Simulation summary

compound; space group; system; method; remark; result
AgGaSe₂; P4̄m2; -; r2SCAN+rVV10 and r2SCAN; signs depend on the cell's orientation; "piezoelectric stress coefficient (e15) -0.13 C/m²; piezoelectric stress coefficient (e31) -0.10 C/m²"
LaGaSe₂; Pm; T = 300 K; r2SCAN+rVV10; -; "median free path (heat carriers) 28 nm; median speed (heat carriers) 2.3 km/s; median lifetime (heat carriers) 11 ps"